Calculated properties

compound & space group & case & theory & remark & result \\
\hline
amorphous-phase Ga$_2$O$_3$ & - & one He atom, at one cell's bottleneck, in a ring of 5 Ga and 5 O atoms, centred 1.52 Å from the nearest atom of the undisturbed glass, closest contact He to O 1.98 Å, at the transition state & r2SCAN+rVV10 & a learned potential made the glass & atoms-in-molecules (AIM) charge on helium -0.05 e; largest atomic displacement u$_{max}$ (glass atoms only) 0.49 Å; strain energy of the glass network 0.58 eV \\
polar o-phase of HfO$_2$ (Pca2₁) & - & clamped to the polar phase's (101) plane at -1% biaxial strain, in its own lowest orientation & r2SCAN+rVV10 & - & volume per cation site 32.72 Å³; average in-plane stress (positive = tensile, negative = compressive) -4.2 GPa \\
Mn substituting for Mo adjacent to V_Se in free-standing monolayer 2H-MoSe$_2$ & - & - & r2SCAN+rVV10 + SOC & such values missed their lab check & (0/+) thermodynamic transition level above the valence band edge 0.01 eV; (0/+) thermodynamic transition level below the conduction band edge 1.45 eV; (+1/0) charge transition level relative to the vacuum level -5.47 eV; (-/0) thermodynamic transition level above the valence band edge 1.01 eV; (-/0) thermodynamic transition level below the conduction band edge 0.45 eV; (0/-1) charge transition level relative to the vacuum level -4.47 eV \\
Ru & P63/mmc & free-standing 0.85 nm thick (0001) film, 4 atomic layers, 300 K, current along [1-100] & RPBE on rescaled r2SCAN geometries & not checked against measurements & ballistic conductance per unit width at E − E$_F$ = -0.2 eV 20.1 G₀/nm; ballistic conductance per unit width at E − E$_F$ = -0.1 eV 19.4 G₀/nm; ballistic conductance per unit width at E − E$_F$ = +0.1 eV 19.5 G₀/nm; ballistic conductance per unit width at E − E$_F$ = +0.2 eV 17.1 G₀/nm \\
gaseous HfCl3(NiPr2)⁺ & - & doublet, cation of: trichloro(diisopropylamido)hafnium & ωB97X-D3(BJ) & - & zero point energy (ZPE) 5.415 eV \\
α-quartz SiO2(0001) with 9.7 geminal silanols per nm² & - & recoil ejection of O from the surface, kick along the outward normal to the O atom, which has 2 O-Si bonds to the surface and lies 1.51 Å below the highest atom, 1.44 nm² cell at 0 K, one trajectory after a recoil of 12.93 eV & r2SCAN molecular dynamics & - & force on O at 4.45 fs (positive back toward the surface) 6.08 eV/Å; force on O at 9.51 fs (positive back toward the surface) 6.33 eV/Å; force on O at 15.72 fs (positive back toward the surface) 4.20 eV/Å; force on O at 22.21 fs (positive back toward the surface) 2.02 eV/Å; force on O at 31.15 fs (positive back toward the surface) 1.92 eV/Å; force on O at 43.15 fs (positive back toward the surface) 1.40 eV/Å \\
MoF$_5$ on Si-terminated Mo$_5$Si$_3$(110) & - & - & detailed balance with unit sticking on rev-vdW-DF2 & this method missed its lab check on binding energies; some starts fell apart, so it may be short-lived & common logarithm of the desorption rate coefficient k$_{des}$ in s⁻¹ at 200 °C -7.8; common logarithm of the desorption rate coefficient k$_{des}$ in s⁻¹ at 300 °C -3.1; common logarithm of the desorption rate coefficient k$_{des}$ in s⁻¹ at 400 °C 0.1 \\
CuP2 & P21/c & - & r2SCAN+rVV10//rev-vdW-DF2 & not checked against measurements & harmonic Gibbs free energy of formation at 200 °C from solid Cu and black phosphorus -0.169 eV per atom; harmonic Gibbs free energy of formation at 300 °C from solid Cu and black phosphorus -0.169 eV per atom; harmonic Gibbs free energy of formation at 400 °C from solid Cu and black phosphorus -0.169 eV per atom \\
amorphous Ga-Zn oxide (Ga:Zn = 2:1) & - & O atom (bonded to 3 Ga; 3.66 Å from the defect) at an O vacancy holding two H (charge +2; as one H on metal and a hydroxyl; the missing O was bonded to 3 Ga; nearest metals Ga at 1.6 Å, Ga at 2.0 Å, Ga at 2.3 Å, Zn at 3.1 Å and Ga at 3.2 Å) & HSE06 on r2SCAN geometries & such values missed their lab check; a learned potential made the glass & ¹⁷O C_Q 5.70 MHz \\
graphite(0001) & - & one impact of a neutral 5 eV Ar atom, incident at 60° from the normal, on a line that passes 1.74 Å from C at the top and 1.03 Å from C at the top, slab at 0 K, depths below the host's highest atom, negative above it & r2SCAN molecular dynamics & the total energy wasn't well conserved; one trajectory, not a mean & kinetic energy of the substrate at t = 88.4 fs 0.56 eV; kinetic energy of the substrate at t = 119.6 fs 0.61 eV; kinetic energy of the substrate at t = 135.2 fs 0.48 eV; kinetic energy of the substrate at t = 150.7 fs 0.48 eV; kinetic energy of the substrate at t = 181.9 fs 0.77 eV; kinetic energy of the substrate at t = 223.5 fs 0.93 eV \\
bare TiN(100) & - & reaction Ru(EtCp)2 → C14H17Ru* + H* (by C-H scission, on the surface's metal atoms; Ru(EtCp)2 = bis(ethylcyclopentadienyl)ruthenium) at a full inhibitor layer of 3-hexyne (bound by hexyne → C6H9* + ½ H2; 2.8 per nm²), less one molecule per cell,, 1.78 nm² cell & rev-vdW-DF2//r2SCAN+rVV10 & not checked against measurements & reaction energy to the adsorbed products, relative to the separated reactants 0.39 eV \\
transfer of one chlorine atom from adsorbed Mo(NH$_3$)Cl$_3$ to the Mo/N-terminated β-Mo$_2$N(001) surface to leave adsorbed Mo(NH$_3$)Cl$_2$ & - & - & r2SCAN+rVV10//rev-vdW-DF2 & the same calculation in rev-vdW-DF2 missed its lab check & E$_{TS}$ − E$_{IS}$, with the adsorbed reactant as initial state 0.02 eV \\
V3B4 & Immm & (101) top surface, current in that plane and perpendicular to [010], single crystal with fully diffuse surfaces & r2SCAN + a Boltzmann size-effect model & not checked against measurements; its bulk resistivity comes from a calculation that missed its lab check & electrical resistivity as a 5 nm thin film at 295 K 20.5 μΩ·cm; electrical resistivity as a 10 nm thin film at 295 K 15.5 μΩ·cm; electrical resistivity as a 20 nm thin film at 295 K 12.9 μΩ·cm \\
antipolar orthorhombic HfO$_2$ (Pbca) with 12.5 cat.% Al, 6.25 cat.% Ti and charge-compensating oxygen vacancies (3.12% of O sites) & - & stress-free, one quasi-random Hf26Al4Ti2O62 cell & DFT-LDA & not checked against measurements & pseudocubic short-axis length 4.900 Å; intermediate pseudocubic lattice parameter 4.956 Å; largest pseudocubic lattice parameter 5.108 Å \\
[Hg(NH$_3$)(OH)(H$_2$O)$_2$]⁺(aq) & - & distorted seesaw, singlet & B3LYP-D4/C-PCM with no outer waters & - & highest harmonic vibrational frequency 3845 cm^-1 \\
the aqueous cleavage of the Si-N bond of Si(NH2)3-N(CH3)SiH3 (a cluster model of SiCN) by F⁻ & - & 3 further explicit waters, etchant at 1 mol/L, associative path & ωB97M-V/C-PCM//B3LYP-D4 & this method missed its lab check & Gibbs free energy change from the separated reactants to the product complex at 25 °C 16.4 kJ/mol \\